Simulation summary

diamond cubic silicon in Fd3̄m, H at an interstitial site paired with a substitutional Au atom (Hᵢ–Au_Si), charge 0, spin 1, about Cs symmetry, nucleus: Si with 3 Si at 2.33 to 2.35 Å and 1 Au at 2.48 Å, 2.48 Å from the atom with the most spin, mean of 2 alike by PBEsol on HSE06 geometries (remark: the ground state is unsure) → local spin population from Voronoi analysis 0.218 electrons